Computed values

DFT-r2SCAN run on Y11Lu5O24 (P1, No. 1) finished: E_form = -3.87 eV/atom
r2SCAN+rVV10 run on Y6Sb5Te (C2/m) finished: R(450 nm) = 38 %, R(550 nm) = 39 %, R(633 nm) = 39 %, R(650 nm) = 38 %
r2SCAN+rVV10 run on As2Se3 (P-31c, No. 163) finished: solar absorptivity of the opaque material = 44 %, VLT (10 nm film) = 11 %, hyperbolic bandwidth = 0.00 eV, mean imaginary dielectric constant ε₂ due to interband transitions at wavelengths of 800 to 2500 nm = 17
r2SCAN+rVV10 run on AuK4Br3 (Cmmm, No. 65) finished: mean Bader atomic volume of potassium = 21.9 Å^3, mean Bader atomic volume of gold = 50.9 Å^3, mean Bader atomic volume of bromine = 47.7 Å^3
r2SCAN+rVV10 run on KNiNpSe3 (P21/m) finished: avg. Bader charge (K) = 0.82 e, avg. Bader charge (Ni) = 0.43 e, avg. Bader charge (Np) = 1.82 e, avg. Bader charge (Se) = -1.02 e
r2SCAN+rVV10 run on C18H26Lu2N2O20 (P-1, No. 2) finished: effective mass of electrons in the [1−10] direction = 3.1 m_0, conduction-band effective mass at 26° from [110] = 6.0 m_0
DFT-r2SCAN run on Ga2Zn2LaCa (P-3m1, No. 164) finished: DOS at E_F = 0.45 per eV per atom
r2SCAN+rVV10 run on CuTl2BrCl3 (Immm, No. 71) finished: E_form = -0.94 eV/atom
r2SCAN+rVV10 run on C10H10Cl3MnN2O (P-1, No. 2) finished: magnetic moment per atom = 0.00 μB per atom
DFT-HSE06 run on KNa2CeBr6 (R3) finished: max. abs. magnetic moment per Ce atom (within atomic spheres) = 0.99 μ_B
DFT-r2SCAN run on MoW2Nb8 (C2/m, No. 12) finished: CIELAB lightness = 81, a* = 2, color parameter b* = 1, C* (CIELAB color) = 2
r2SCAN + spin-orbit coupling run on Ca5Si2N6 (C2/c, No. 15) finished: spin splitting of the valence band = 0.00 meV, linear-in-k valence-band spin-splitting parameter = 0.00 eV Å, conduction-band spin splitting = 0.00 meV, spin-splitting parameter α of the conduction band = 0.00 eV Å